First-principles data

| compound | symmetry | case | theory | remark | formation energy [eV per atom] | experimental value |
|---|---|---|---|---|---|---|
| CdZn7S7Se | P3m1 | - | r2SCAN meta-GGA | - | -0.92 | - |
| monoclinic Ba3Zn2Sn4 | C2/m | - | HSE06 hybrid DFT | - | -0.62 | - |
| Ni3C | Pnma | - | SevenNet-l3i5 (machine-learned potential) | - | 0.05 | Ni3C (R-3c): formation enthalpy = 38.49 kJ/mol (298 K) |
| tetragonal Ni5CuAl4 | P4/mmm | - | r2SCAN meta-GGA | - | -0.54 | - |
| rhombohedral PtNiF2 | R-3m | - | DFT-LDA | doubtful: it includes the strain energy of another functional's geometry | -0.82 | - |
| orthorhombic Nb3Mo2Ru | Cmmm | - | MACE-MPA-0 (machine-learned potential) | - | -0.21 | - |
| tetragonal WPdNi2Ge2 | P4mm | - | r2SCAN+rVV10 | - | -0.11 | - |
| monoclinic MnRuSi2 | P2_1 | - | r2SCAN meta-GGA | doubtful: it includes the strain energy of another functional's geometry | -0.46 | - |
| Ta2Ti3Si4 | P21/c | - | MS-PBEl | doubtful: it includes the strain energy of another functional's geometry | -0.67 | - |
| trigonal HgZn5S5Se | P3m1 | - | PET-OMAD-S (machine-learned potential) | - | -0.67 | - |
| cubic Sr6SnSiNF | F-43m | - | r2SCAN meta-GGA | - | -1.22 | - |
| tetragonal WPt4Cu3 | I4/mmm | - | rev-vdW-DF2 | doubtful: it includes the strain energy of another functional's geometry | -0.18 | - |
| Pd2AsTe | P-6m2 | - | r2SCAN meta-GGA | - | -0.30 | - |
| La3TaS7 | Cmcm | - | DFT (PBEsol) | - | -1.81 | - |
| Pb3Cd3SSe5 | P3m1 | - | SCAN | doubtful: it includes the strain energy of another functional's geometry | -0.52 | - |
| orthorhombic Sr2B2O5 | Immm | - | mBEEF | - | -3.02 | - |
| orthorhombic VMnCoNi | Pmmm | - | MACE-MPA-0 (machine-learned potential) | - | -0.19 | - |
| rhombohedral Sc6TaO12 | R-3 | - | DFT (PBEsol) | - | -3.40 | - |
| trigonal Sr3Ag2Zn2P4 | P-3m1 | - | DFT-LDA | doubtful: it includes the strain energy of another functional's geometry | -0.74 | - |
| orthorhombic IrPtNi2Si5 | Imm2 | - | N12 | - | -0.47 | - |
| BiSbSeTe2 | R3m | - | vdW-DF-cx | doubtful: it includes the strain energy of another functional's geometry | -0.24 | - |
| rhombohedral Zr3TaSe8 | R-3m | - | DFT (PBEsol) | doubtful: it includes the strain energy of another functional's geometry | -1.18 | - |
| trigonal HfTaSe3Te | P3m1 | - | DFT-LDA | - | -0.95 | - |
| monoclinic VNi2Se6 | C2/m | - | rVV10 | - | -0.32 | - |
| 2H-BaNiO3 | P63/mmc | - | HSE06 hybrid DFT | - | -1.75 | - |
| trigonal Sn2HfSSe5 | P3m1 | - | LAK | doubtful: it includes the strain energy of another functional's geometry | -0.76 | - |
| orthorhombic RbK3I4 | Cmmm | - | HSE06 hybrid DFT | - | -1.69 | - |
| monoclinic Ba2Ir2Al7Tl | P2/m | - | MACE-MPA-0 (machine-learned potential) | - | -0.38 | - |
| orthorhombic ZrTa3Si2 | Fmm2 | - | r2SCAN meta-GGA | - | -0.63 | - |
| Hg2Cd2S3Se | Pmm2 | - | MACE-MPA-0 (machine-learned potential) | - | -0.39 | - |
| CsBH2F2 | P-4m2 | Pmm2 order with 0% unlike pairs | SevenNet-l3i5 (machine-learned potential) | - | -1.73 | - |
| orthorhombic Sc3Hf2TaIr6 | Cmmm | - | DFT (PBEsol) | - | -0.88 | - |